Simulation summary

NbPt$_3$Zn$_2$ (P4/mmm) by r2SCAN meta-GGA → mean Bader basin volume (Nb) 12.9 Å³, mean Bader basin volume (Pt) 18.5 Å³, mean Bader basin volume (Zn) 10.3 Å³
Eu$_3$O(OH)$_4$ (P-3m1) by r2SCAN+rVV10 → magnetic moment 1.75 μB per atom
C$_8$H$_{11}$Cl$_2$CuN$_2$ (P-1) by r2SCAN+rVV10 → electron density of states mass 6.2 m_e, effective density of conduction states at 300 K 3.9e+20 per cm³, distance to the next conduction band 0.21 eV, hole mass 33 m_e, hole density of states mass 17 m_e, effective density of valence states at 300 K 1.8e+21 per cm³
ordered Mg$_{0.25}$Hg$_{0.75}$Te (I-42m) by r2SCAN+rVV10 → shear modulus 13.1 GPa, Young's modulus 35.5 GPa, Poisson ratio 0.36, density 6.86 g/cm³, hydrostatic bulk modulus 41.8 GPa, universal anisotropy index 1.2
K$_2$AgSnCl$_8$ (P-1) by r2SCAN+rVV10 → volume 28.4 Å³ per atom
TbAl (Pbcm) by r2SCAN meta-GGA → shear modulus 47.1 GPa, Young's modulus 115 GPa, Poisson ratio 0.22, density 6.59 g/cm³, hydrostatic bulk modulus 67.6 GPa, universal anisotropy index 0.13; vs expt.: density 6.621 g/cm³ (X-ray density)
La$_2$IrGa$_8$ (P4/mmm) by r2SCAN meta-GGA → unscreened plasma energy of free electrons 4.75 eV, least unscreened plasma energy over polarisations 2.87 eV, lowest plasmon 13.69 eV, plasmonic quality −ε1/ε2 at 633 nm 0.25, sunlight absorbed by an opaque piece 34 %, daylight through a 10 nm film 19 %
Cs$_2$LaNpSe$_4$ (P-3m1) by r2SCAN+rVV10 → mean Bader basin volume (Cs) 38.7 Å³, mean Bader basin volume (La) 22.3 Å³, mean Bader basin volume (Np) 23.1 Å³, mean Bader basin volume (Se) 38.9 Å³
Pt$_3$CuZn (C2/c) by r2SCAN meta-GGA → resistivity times mean free path along worst axis 20.6 ×10⁻¹⁶ Ω m²
ammonium metaarsenite (NH$_4$AsO$_2$) (P2$_1$/c) by r2SCAN+rVV10 shifted to the HSE06 gap → refractive index at long wavelengths 1.78, electronic permittivity 3.16, refractive index at 589 nm 1.81, birefringence at long wavelengths 0.107, birefringence at 589 nm 0.120, Abbe number 33
D022 CrNi$_3$ by r2SCAN meta-GGA → field gradient Vzz (Cr) 1.63 ×10²¹ V/m², field gradient's asymmetry (Cr) 0.00, quadrupole coupling size (Cr) 5.92 MHz, highest NQR line (Cr) 2.96 MHz
NiSc$_2$NpO$_8$ (C2/m) by r2SCAN+U → effective density of valence states at 300 K 1.6e+20 per cm³, distance to the next valence band of its spin 0.31 eV, distance to the valence top of the other spin 0.02 eV